- B2NP (P-4m2), (110) plane strained biaxially by -1.5%: GFN1-xTB (tight binding) E_strain 6.311 meV atom⁻¹, mean in-plane stress σ∥ (positive = tensile) -7.847 GPa
- MgSe7Y4 (Cm), ε_[010] = +3%, uniaxial: r2SCAN (remark: doubtful: the cells may differ in a second way, such as a distortion that only some of them made, so their differences needn't come from the stated change) E_strain 8.299 meV atom⁻¹, uniaxial stress (tension positive) 3.261 GPa
- L12 titanium trialuminide, (001)-plane biaxial strain: +1%, cell clamped out of plane: EAM (force field) E_strain 2.715 meV atom⁻¹, mean in-plane stress σ∥ (positive = tensile) 2.531 GPa
- ordered CdSe0.2Te0.8 (R3m), (0001)-plane biaxial strain: -3%, cell clamped out of plane: PBEsol E_strain 19.56 meV atom⁻¹, mean in-plane stress σ∥ (positive = tensile) -3.378 GPa
- Ag3SO4F (P-43m), -3% uniaxial strain along [110], other dimensions held: PBEsol E_strain 3.329 meV atom⁻¹, uniaxial stress (tension positive) -2.741 GPa
- ordered Ba0.5Sr0.5O2 (Cmmm), (100) plane strained biaxially by -0.5%: PBEsol E_strain 0.554 meV atom⁻¹, mean in-plane stress σ∥ (positive = tensile) -0.875 GPa
- wurtzite beryllium oxide, (10-10)-plane biaxial strain: +2%, cell clamped out of plane: MS-B86bl E_strain 8.501 meV atom⁻¹, mean in-plane stress σ∥ (positive = tensile) 9.769 GPa
- ordered CdS0.6Te0.4 (I-4m2), ε_[001] = -2.25%, uniaxial: Stillinger-Weber (force field) E_strain 2.718 meV atom⁻¹, uniaxial stress (tension positive) -1.358 GPa
- BN (F-43m), +1.2% uniaxial strain along [111]: LDA E_strain 2.583 meV atom⁻¹, uniaxial stress (tension positive) 11.87 GPa
- BiSSb3Te5 (Pm), ε_[001] = +1.2%, uniaxial: SevenNet-0+D3(BJ) (machine-learned potential) E_strain 0.411 meV atom⁻¹, uniaxial stress (tension positive) 0.346 GPa
- AsLa2NbO8 (I-4m2), (100) plane strained biaxially by +1%: BEEF-vdW E_strain 2.125 meV atom⁻¹, mean in-plane stress σ∥ (positive = tensile) 2.281 GPa
- MgSbSe2I (C2/m), +0.8% uniaxial strain along [100]: MACE-MPA-0 (machine-learned potential) E_strain 0.159 meV atom⁻¹, uniaxial stress (tension positive) 0.226 GPa